Calculations on MnFeF5 in Cc with r2SCAN+U yield a total magnetic moment per atom of 0.00 μB/atom.
Calculations on Ba$_2$SiTeS$_3$ in Pnma with HSEsol yield a total magnetic moment per atom of 0.00 μB/atom.
With DFT (r2SCAN), we obtain for Bi$_4$PtPd$_5$ in Pmm2 a total magnetic moment per atom of 0.00 μB/atom.
With DFT (r2SCAN), we obtain for ordered Ba$_{1.5}$Sr$_{0.5}$NbMoO$_6$ in I-42d a total magnetic moment per atom of 0.00 μB/atom.
Calculations on KBeCO$_3$F in P3c1 with hybrid DFT (HSE06) yield a total magnetic moment per atom of 0.00 μB/atom.
With r2SCAN+rVV10, we obtain for GdPtZn2Ga2 in Cmcm a total magnetic moment per atom of 0.00 μB/atom.
With DFT (r2SCAN), we obtain for YMgAu in P-62m a total magnetic moment per atom of 0.00 μB/atom.
With r2SCAN+rVV10, we obtain for FeCoCl$_4$ in Imma (remark: the magnetic order is undecided) a total magnetic moment per atom of 1.17 μB/atom.
Calculations on Be$_7$Ir$_2$Ta$_3$ in R-3m with DFT (PBE) yield a total magnetic moment per atom of 0.00 μB/atom.
Calculations on CuSbOS in Pmn2$_1$ with hybrid DFT (HSE06) yield a total magnetic moment per atom of 0.00 μB/atom.
Calculations on EuSO$_4$ in I-42m with DFT (r2SCAN) yield a total magnetic moment per atom of 1.17 μB/atom.
Calculations on Cu$_7$BaK$_3$S$_6$ in C2/m with DFT (r2SCAN) yield a total magnetic moment per atom of 0.00 μB/atom.